DFT results

According to r²SCAN, Cu₄Ga₂ScZr (No. 187) has a quadrupole coupling size (Zr) of 12.1 MHz, a highest NQR line (Zr) of 3.63 MHz, a field gradient Vzz (Ga) of 9.78 ×10²¹ V/m², a field gradient's asymmetry (Ga) of 0.00, a quadrupole coupling size (Ga) of 40.4 MHz and a highest NQR line (Ga) of 20.2 MHz.
According to r²SCAN, In₂NbPt₉ (No. 123) has a quadrupole coupling size (In) of 25.2 MHz and a highest NQR line (In) of 4.20 MHz.
According to r²SCAN, Ge₃NiTi₄ (No. 140) has a quadrupole coupling size (Ni) of 10.4 MHz and a highest NQR line (Ni) of 5.21 MHz.
At the r²SCAN level, La₂Sn₂Sr (No. 127) shows a quadrupole coupling size (La) of 65.7 MHz, a highest NQR line (La) of 13.6 MHz, a field gradient Vzz (Sn) of 9.48 ×10²¹ V/m² and a field gradient's asymmetry (Sn) of 0.87.
At the r²SCAN level, Cu₄Ge₂Hf₃ (No. 189) shows a quadrupole coupling size (Ge) of 19.8 MHz and a highest NQR line (Ge) of 3.29 MHz.
At the r²SCAN level, AlS₅SbSr₂ (No. 36) shows a quadrupole coupling size (Sb) of 229 MHz and a highest NQR line (Sb) of 68.8 MHz.
At the r2SCAN+rVV10 level, Ba2InSbTe5 (Cmc21) shows a quadrupole coupling size (Sb) of 128 MHz and a highest NQR line (Sb) of 38.1 MHz.
At the r2SCAN+rVV10 level, Na8OI3Br3 (R-3m) shows a quadrupole coupling size (I) of 161 MHz, a highest NQR line (I) of 47.0 MHz, a field gradient Vzz (Br) of 4.44 ×10²¹ V/m², a field gradient's asymmetry (Br) of 0.64, a quadrupole coupling size (Br) of 33.2 MHz and a highest NQR line (Br) of 17.7 MHz.